HgMn4Te4 (space group I4/mmm); DFT-HSE06; calculated band gap: 1.75 eV